Simulation summary

Formula, Case, Functional, Remark, C Bader charge (ground state) [e]
clean β-Si3N4(0001) slab, "C atom (bonded to H and 2 C) of intact adsorbed RuCp2, surface concentration Γ = 0.67 nm⁻²", r2SCAN on r2SCAN+rVV10 geometries, "the surface is metastable, as it has a lower form; partly dissociated, with a bond stretched by over 18%", -0.15